HSE06 on r2SCAN geometries predicts that an O atom (bonded to 2 Ga and 1 Zn; 3.58 Å from the defect) at an O vacancy holding one H (charge +1; as H on metal; the missing O was bonded to 1 In and 2 Zn; nearest metals Zn at 1.8 Å, In at 2.2 Å, Zn at 2.9 Å, Ga at 3.1 Å and Ga at 3.2 Å) in underdense amorphous InGaZnO4 of density 5.24 g/cm³ (remark: such values missed their lab check; a learned potential made the glass) has a nuclear quadrupole coupling constant C_Q of ¹⁷O of 5.68 MHz.
LAK on r2SCAN geometries gives an O atom (bonded to 1 In and 2 Zn; 3.45 Å from the defect) at an O vacancy (charge +2; the missing O was bonded to 1 In, 1 Ga and 2 Zn; nearest metals Ga at 1.9 Å, In at 2.4 Å, Zn at 2.4 Å, Zn at 2.9 Å and Zn at 3.0 Å) in non-crystalline In–Ga–Zn oxide with [In]:[Ga]:[Zn] = 3:1:2 (remark: such values missed their lab check; a learned potential made the glass; includes a lasting rearrangement of the glass) a nuclear quadrupole coupling constant C_Q of ¹⁷O of 3.91 MHz.
LAK on r2SCAN geometries predicts that an O atom (bonded to 2 In and 2 Zn; 3.83 Å from the defect) at an O vacancy (charge 0; the missing O was bonded to 1 In, 1 Ga and 2 Zn; nearest metals Zn at 1.6 Å, In at 1.9 Å, Zn at 2.3 Å, Ga at 2.5 Å and Zn at 3.2 Å) in amorphous In-Ga-Zn oxide (In:Ga:Zn = 1:1:2) (remark: such values missed their lab check; a learned potential made the glass; it may ionize in a larger cell; includes a lasting rearrangement of the glass) has a nuclear quadrupole coupling constant C_Q of ¹⁷O of -2.02 MHz.
HSE06 on r2SCAN geometries gives an O atom (bonded to 2 In, 1 Ga and 1 Zn; to 1 In, 1 Ga and 1 Zn without the defect; 2.54 Å from the defect) at an O vacancy (charge 0; the missing O was bonded to 1 In, 2 Ga and 1 Zn; nearest metals Ga at 1.6 Å, In at 1.6 Å, Zn at 1.9 Å, Ga at 3.2 Å and Ga at 3.2 Å) in non-crystalline In–Ga–Zn oxide with [In]:[Ga]:[Zn] = 1:2:1 (remark: such values missed their lab check; a learned potential made the glass; includes a lasting rearrangement of the glass) a nuclear quadrupole coupling constant C_Q of ¹⁷O of 2.76 MHz.
HSE06 on r2SCAN geometries gives an O atom (bonded to 1 In and 2 Ga; 2.93 Å from the defect) at an O vacancy holding one H (charge +1; as H on metal; the missing O was bonded to 1 In and 2 Ga; nearest metals Ga at 2.1 Å, Ga at 2.5 Å, In at 3.1 Å, Ga at 3.2 Å and Ga at 3.6 Å) in a-InGaO (In:Ga = 2:1) (remark: such values missed their lab check; a learned potential made the glass) a nuclear quadrupole coupling constant C_Q of ¹⁷O of 7.10 MHz.
LAK on r2SCAN geometries gives an O atom (bonded to 3 In and 1 Zn; 3.64 Å from the defect) at an O vacancy holding two H (charge +2; as one H on metal and a hydroxyl; the missing O was bonded to 3 In; nearest metals In at 2.1 Å, In at 2.5 Å, Zn at 2.8 Å, In at 2.9 Å and Zn at 3.4 Å) in non-crystalline In–Ga–Zn oxide with [In]:[Ga]:[Zn] = 4:2:3 (remark: such values missed their lab check; a learned potential made the glass) a nuclear quadrupole coupling constant C_Q of ¹⁷O of 1.71 MHz.
LAK on r2SCAN geometries gives an O atom (bonded to 2 In and 2 Zn; 3.80 Å from the defect) at an O vacancy (charge +2; the missing O was bonded to 2 Ga and 1 Zn; nearest metals Zn at 2.0 Å, Ga at 2.2 Å, Ga at 2.3 Å, Ga at 2.5 Å and Ga at 3.3 Å) in non-crystalline In–Ga–Zn oxide with [In]:[Ga]:[Zn] = 2:1:1 (remark: such values missed their lab check; a learned potential made the glass) a nuclear quadrupole coupling constant C_Q of ¹⁷O of -0.80 MHz.
HSE06 on r2SCAN geometries gives an O atom (bonded to 2 In and 1 Zn at 1.93 to 2.08 Å) in non-crystalline In–Ga–Zn oxide with [In]:[Ga]:[Zn] = 2:2:1 (defect-free, melt-quenched sample 2) (remark: such values missed their lab check; a learned potential made the glass) a nuclear quadrupole coupling constant C_Q of ¹⁷O of 6.40 MHz.
DFT-r2SCAN predicts that an O atom (bonded to 2 Ga and 1 Zn; 3.61 Å from the defect) at interstitial H (charge -1; as a hydroxyl; nearest metals Zn at 2.4 Å, Zn at 2.5 Å, Zn at 2.6 Å, Zn at 2.8 Å and Ga at 2.8 Å) in amorphous Ga-Zn oxide (Ga:Zn = 2:1) (remark: such values missed their lab check; a learned potential made the glass; metals trap two of the electrons, and in HSE06 such forms are almost never as stable as charge +1; includes a lasting rearrangement of the glass) has a nuclear quadrupole coupling constant C_Q of ¹⁷O of 4.19 MHz and a quadrupole asymmetry parameter η of 0.42.
LAK on r2SCAN geometries gives an O atom (bonded to 4 In; 2.84 Å from the defect) at interstitial H (charge +1; as a hydroxyl; nearest metals In at 2.6 Å, In at 2.6 Å, In at 2.8 Å, In at 2.9 Å and In at 3.1 Å) in non-crystalline In–Ga–Zn oxide with [In]:[Ga]:[Zn] = 3:1:1 (remark: such values missed their lab check; a learned potential made the glass) a nuclear quadrupole coupling constant C_Q of ¹⁷O of 1.70 MHz.
HSE06 on r2SCAN geometries gives an O atom (bonded to 2 In and 2 Zn; 2.74 Å from the defect) at an O vacancy (charge +2; the missing O was bonded to 4 In and 1 Zn; nearest metals Zn at 2.2 Å, In at 2.5 Å, In at 2.6 Å, In at 2.7 Å and In at 2.8 Å) in a-InZnO (In:Zn = 5:1) (remark: such values missed their lab check; a learned potential made the glass) a nuclear quadrupole coupling constant C_Q of ¹⁷O of -2.84 MHz.
HSE06 on r2SCAN geometries gives an O atom (bonded to 1 Ga and 2 Zn; 1.82 Å from the defect) at an O vacancy holding two H (charge +2; as one H on metal and a hydroxyl; the missing O was bonded to 1 Ga and 3 Zn; nearest metals Ga at 1.7 Å, Zn at 2.0 Å, Zn at 2.1 Å, Zn at 2.4 Å and Ga at 3.3 Å) in amorphous In-Ga-Zn oxide (In:Ga:Zn = 1:3:6) (remark: such values missed their lab check; a learned potential made the glass; includes a lasting rearrangement of the glass; the sign means little, as η is near 1) a nuclear quadrupole coupling constant C_Q of ¹⁷O of -3.85 MHz.
LAK on r2SCAN geometries predicts that an O atom (bonded to 1 In and 2 Zn at 1.91 to 2.09 Å) in a-InZnO (In:Zn = 1:1) (defect-free, melt-quenched sample 2) (remark: such values missed their lab check; a learned potential made the glass) has a nuclear quadrupole coupling constant C_Q of ¹⁷O of 2.77 MHz.
LAK on r2SCAN geometries predicts that an O atom (bonded to 1 In and 2 Ga at 1.83 to 2.19 Å) in amorphous In-Ga oxide (In:Ga = 1:2) (defect-free, quenched sample 2) (remark: such values missed their lab check; a learned potential made the glass) has a nuclear quadrupole coupling constant C_Q of ¹⁷O of -4.72 MHz.
DFT-r2SCAN gives an O atom (neighbours Ga at 1.86 Å (which has 4 O), In at 2.08 Å (5 O), In at 2.15 Å (6 O); 2.49 Å from the defect) at interstitial H (charge -1; as H on metal; nearest metals In at 1.8 Å, Ga at 2.0 Å, Ga at 2.6 Å, Zn at 2.8 Å and In at 3.4 Å) in non-crystalline In–Ga–Zn oxide with [In]:[Ga]:[Zn] = 5:1:3 (remark: such values missed their lab check; a learned potential made the glass; usually not the lowest form at this charge) a nuclear quadrupole coupling constant C_Q of ¹⁷O of 5.46 MHz and a quadrupole asymmetry parameter η of 0.32.
r2SCAN with semicore states predicts that an O atom (bonded to 2 In and 1 Zn at 1.94 to 2.13 Å) in non-crystalline In–Ga–Zn oxide with [In]:[Ga]:[Zn] = 1:1:4 (defect-free, melt-quenched sample 4) (remark: such values missed their lab check; a learned potential made the glass) has a nuclear quadrupole coupling constant C_Q of ¹⁷O of 4.56 MHz.
LAK on r2SCAN geometries gives an O atom (neighbours Zn at 1.98 Å (which has 5 O), In at 2.13 Å (4 O), In at 2.16 Å (6 O), In at 2.22 Å (6 O); 2.96 Å from the defect) at an O vacancy (charge 0; the missing O was bonded to 2 In, 1 Ga and 1 Zn; nearest metals Ga at 1.3 Å, In at 2.0 Å, In at 2.4 Å, Zn at 2.5 Å and In at 3.5 Å) in non-crystalline In–Ga–Zn oxide with [In]:[Ga]:[Zn] = 4:1:1 (remark: such values missed their lab check; a learned potential made the glass) a nuclear quadrupole coupling constant C_Q of ¹⁷O of -1.61 MHz and a quadrupole asymmetry parameter η of 0.44.
LAK on r2SCAN geometries predicts that an O atom (bonded to 1 In, 1 Ga and 1 Zn; 2.57 Å from the defect) at an O vacancy holding one H (charge +1; as H on metal; the missing O was bonded to 1 In, 1 Ga and 2 Zn; nearest metals Ga at 1.8 Å, Zn at 1.9 Å, In at 2.4 Å, Zn at 2.6 Å and Ga at 3.6 Å) in amorphous In-Ga-Zn oxide (In:Ga:Zn = 1:3:2) (remark: such values missed their lab check; a learned potential made the glass) has a nuclear quadrupole coupling constant C_Q of ¹⁷O of 5.32 MHz.
LAK on r2SCAN geometries gives an O atom (bonded to 3 In and 1 Zn at 2.04 to 2.25 Å) in non-crystalline In–Ga–Zn oxide with [In]:[Ga]:[Zn] = 5:1:6 (defect-free, melt-quenched sample 2) (remark: such values missed their lab check; a learned potential made the glass) a nuclear quadrupole coupling constant C_Q of ¹⁷O of -2.12 MHz.
LAK on r2SCAN geometries predicts that an O atom (bonded to 2 In, 1 Ga and 1 Zn; 2.77 Å from the defect) at an O vacancy (charge 0; the missing O was bonded to 2 In and 1 Zn; nearest metals In at 1.6 Å, In at 2.3 Å, Ga at 2.8 Å, Zn at 2.9 Å and Ga at 3.4 Å) in amorphous In-Ga-Zn oxide (In:Ga:Zn = 3:2:1) (remark: such values missed their lab check; a learned potential made the glass) has a nuclear quadrupole coupling constant C_Q of ¹⁷O of 1.80 MHz.